We ran PBEsol ΔSCF on r2SCAN+rVV10 geometries on a surface Ta atom (bonded to H and 5 N; 0.5 Å below the adsorbate-free surface's top heavy atom) beside reacted AsH3 (split into AsH2 (on Ta) and H (on Ta)) on bare, distorted (100) surface of cubic TaN (0.65 nm⁻² coverage) (remark: its lab check passed, but had no case like this; the thin slab distorts; the surface is metastable, as it has a lower form; the slab is probably too thin, so it may be 0.4 eV off; its calibration, in a metal, may not carry over; other products may be lower) and found that its Ta 4f7/2 core-level binding energy relative to E<sub>F</sub> (calibrated against one experimental peak) is 23.60 eV.
When a Ta atom (in Cl2Ta; bonded to 2 Cl, and to 3 O of the surface) of the adsorbed product of the step O-H* + (O)2TaCl3* → (O)3TaCl2* + HCl (earlier: TaCl5 binds at O-H and loses Cl as HCl, then the grafted group loses Cl as HCl to another O-H) on amorphous SiO<sub>2</sub> with a surface OH density of 4.1 nm⁻² (0.69 nm⁻² coverage) is calculated with HSE06 ΔSCF on r2SCAN+rVV10 geometries (remark: its lab check passed, but had no case like this; one small patch, and a learned potential made the glass; the surface is metastable, as it has a lower form; its calibration, in a metal, may not carry over; the product may have lower forms; less sure for a transition metal in a compound), the Ta 4f7/2 core ionization energy (relative to the vacuum level of the surface with no adsorbate, calibrated using one experimental peak) is 33.35 eV.
We ran RPBE ΔSCF on r2SCAN+rVV10 geometries on a surface Ta atom (bonded to H and 10 Ta, and to S of the adsorbate; 0.1 Å above the adsorbate-free surface's top heavy atom) beside reacted EtSH (split into C2H5S (on Ta) and H (on Ta)) on Ta(110) (clean surface) (0.81 nm⁻² coverage) (remark: its lab check passed, but had no case like this; other products may be lower) and found that its Ta 4f7/2 core-level binding energy relative to E<sub>F</sub> (calibrated against one experimental peak) is 22.18 eV and its ΔE<sub>B</sub>(Ta 4f7/2) relative to the substrate line is 0.61 eV.